Computed values

According to GW (G0W0@r2SCAN), SrTa2O6 (strontium tantalum oxide) [P-31m] has a calculated smallest valence-to-conduction band gap at the same k-point of 6.436 eV. In the lab, SrTa2O6 (orthorhombic, Pnma) shows a band gap of 4.4 eV.

According to DD-RSH-CAM+SOC, BaSnF6 (barium tin fluoride) [R-3m] (+2% uniaxial strain along [11-20]) has a calculated smallest valence-to-conduction band gap at the same k-point of 11.88 eV.